Computed values

Task: estimate the r2SCAN with a full core hole result for an O atom (neighbours Ga at 2.05 Å (which has 6 O), In at 2.11 Å (6 O), In at 2.15 Å (3 O), In at 2.25 Å (5 O); 2.14 Å from the defect) at an O vacancy (charge 0; the missing O was bonded to 3 In and 1 Ga; nearest metals In at 1.7 Å, In at 2.2 Å, Ga at 2.2 Å, In at 2.3 Å and Ga at 3.5 Å) in a-InGaZnO4 (smeared by 1 eV, energy axis anchored to the peak position measured for ZnO) (remark: such values missed their lab check; a learned potential made the glass; it may ionize in a larger cell).
Answer: O K-edge XANES onset energy at σ = 0.25 Mb 531.46 eV, centroid energy of the O K-edge absorption spectrum between 528 and 548 eV 538.51 eV, X-ray absorption peak energy Ep (O K edge, 1st of 4 peaks) 534.9 eV, O K-edge absorption peak energy (2nd of 4 peaks) 537.7 eV, energy position of peak 3 of 4 in the O K-edge absorption spectrum 539.6 eV and O K-edge NEXAFS peak position (4th of 4) 541.4 eV

Q: What does r2SCAN-D4//ωB97X-D3(BJ) give for the gas-phase dissociative ionization e⁻ + Ni(CO)2(OH2) → Ni(CO)(OH2)⁺ + CO + 2 e⁻ (remark: not checked against measurements; the double hybrid and the other functionals disagree)?
A: The thermochemical threshold at 0 K is 8.81 eV.

Task: estimate the B3LYP-D4/C-PCM with no outer waters result for the aqueous [MoCl2(OH)4]²⁻ ion (oct., spin mult. 3).
Answer: maximum harmonic vibrational wavenumber 3770 cm⁻¹

Task: estimate the r²SCAN result for an isolated 1.42 nm thick (110) slab of nickel monoaluminide (NiAl) (Pm-3m, No. 221) (7-atomic-layer-thick film).
Answer: optimized spacing between layers 1 and 2, counted from the top surface 2.016 Å, optimized spacing between layers 2 and 3, counted from the top surface 2.013 Å and optimized spacing between layers 3 and 4, counted from the top surface 2.032 Å

Q: What does r2SCAN+rVV10//rev-vdW-DF2 give for the reaction chd* → cyclo[CH2CHCHCHCHCH]* + H* on Ir(111) precovered with 11.6 F per nm² (1.03 nm² cell, chd: 1,3-cyclohexadiene) (remark: the same calculation in rev-vdW-DF2 missed its lab check on clean surfaces' barriers)?
A: The forward activation barrier from the adsorbed reactant is 0.36 eV and the ΔETS relative to the clean surface (gas-phase reference for both) is -0.86 eV.

Q: What does a collision-limit estimate on r2SCAN-D4//PBE0-D3(BJ) give for the gas-phase reaction SF6 → SF5 + F (remark: not checked against measurements)?
A: The log10(k∞,max/s⁻¹) at 200 °C is -25.8, the log10(k∞,max/s⁻¹) at 300 °C is -17.9 and the log10(k∞,max/s⁻¹) at 400 °C is -12.4.

Task: estimate the r²SCAN result for interstitial H in CuAu-I ordered InGaAs2 (P-4m2) (In and Ga in alternate (001) planes (the real alloy is mostly random), charge +1, Cs symmetry, local vibrational mode: the highest of 3, mainly a stretch of As-H).
Answer: fraction of the mode's kinetic energy localized on the defect's H atom 0.99 and angle of the mode eigenvector to the crystallographic c axis at the defect's hydrogen atom 52 °

Task: estimate the ωB97M-V/SMD//B3LYP-D4 result for IM2 (aqueous Hf–O cleavage by HF2⁻, Hf(OH)3-OHf(OH)3 cluster model of HfO2) (2 further explicit waters, etchant at 1 mol/L, a path on which the metal first binds the new group; at this point: with the bond whole and a new group other than water on the metal).
Answer: Hf-O WBO (bond to leaving group) 0.50, IAO charge on the central Hf atom 1.86 e, IAO-derived partial atomic charge on the O being displaced -0.82 e and bond order (Wiberg) of the new Hf–F linkage 0.67

Task: estimate the GGA-PBEsol result for monoclinic (P21/c) HfO2 with Er on 12.5% of the cation sites and compensating vacancies on 3.12% of the O sites (stress-free, one quasi-random Hf28Er4O62 cell) (remark: not checked against measurements).
Answer: energy relative to the polar orthorhombic Pca2_1 phase -34.7 meV per formula unit

Q: What does r2SCAN+rVV10 give for XeF2 on β-Si3N4(0001) with surface coverages of 6.0 NH2/nm² and 6.0 NH/nm² (coverage 0.67 per nm², reacted: split into Xe (unbound), F (unbound) and F (on Si), 2 Xe-F bonds opened)?
A: The shortest bond from adsorbate F to surface Si is 1.64 Å and the shortest H···F hydrogen-bond distance (surface N-H donor) is 1.69 Å.

Q: What does RPBE ΔSCF on r2SCAN+rVV10 geometries give for an O atom (bonded to C and Al, and to 2 Mo of the surface) of intact adsorbed AlMe2(OiPr) on Mo(110)-(2×1) with 0.5 ML of O in threefold hollow sites (surface coverage 0.89 nm⁻²) (remark: its lab check passed, but had no case like this; at best metastable, as a reacted form is lower)?
A: The binding energy of the O 1s photoemission line (zero at the Fermi level, calibrated using one measured line) is 531.69 eV.

Task: estimate the LAK + Landauer transport result for Cu at the Σ3 (111)[1-10] symmetric tilt grain boundary (coherent twin) in fcc Rh (substituting for Rh, 1.33 solute atoms per nm²) (remark: the same calculation in r2SCAN missed its lab check on pure metals' clean boundaries; may not be converged).
Answer: change in specific resistance relative to the clean grain boundary 0.0598 fΩ m², area-specific resistance 0.127 fΩ m², mean electron reflectivity 22.1 % and G/A (Landauer) 1.743 ×10¹⁵ S/m²